Compound, Space group, System, Method, Calculated bandgap [eV], lab value
In₂AlGaS₂Se₂, Pm, -, r²SCANh, 2.09, -
Al₂AsSb, Pmn2₁, P = 6 GPa, DSH, 1.37, -
A15 trichromium silicide, -, "(110) biaxial strain, ε = -1.2%", HSE, 0.00, "unstrained Cr3Si (A15, Pm-3n): band gap 0 eV (metallic, no gap)"
Au₄In₇Sb, P4̄3m, -, GGA-PBEsol, 0.00, -
AgCuSb, F4̄3m, "(001) biaxial strain, ε = -4.5%", DFT-LDA, 0.00, -
wurtzite BP, P63mc, -, r²SCANh, 1.71, BP (F-43m): band gap 2.1 eV (indirect)
Hf₂S₃Se, Pm, -, TPSS, 0.87, -
ZrRhPtPd, Pmmm, -, HSE, 0.00, -
Mo₂RhC, P6₃/mmc, -, OFR2, 0.00, -
Na2AgCl3, Immm, -, PBE0, 4.69, -
WAlO4, C2/m, +4.5% shear strain between [100] and [010], vdW-DF3-opt2, 1.12, -
SnGeSSe, R3m, P = 1 GPa, DFT-LDA, 0.33, -
Sr5Se4Te, Immm, +1.2% uniaxial strain along [001], GLLB-SC, 3.91, -
Ta₂Ru, Fmmm, -, r²SCAN+D3(BJ)+SOC, 0.00, -
Cu₃SbSe₄, P4̄3m, fixed Cu₃AsSe₄ cell, HSE, 0.00, "unstrained Cu3SbSe4 (I-42m): band gap 0.31 eV (300 K, reported gaps scatter widely, probably defects, absorption)"
Ag₃Pd, I4/mmm, fixed Ag₃Cu cell, HSE, 0.00, -